| Formula | Space group | Theory | L* | CIELAB a* (+ red, − green) | CIELAB b* (+ yellow, − blue) | Chroma (C*ab) |
|---|---|---|---|---|---|---|
| Y3Ni2Sn4 | C2/m | DFT (r2SCAN) | 74 | -2 | -1 | 2 |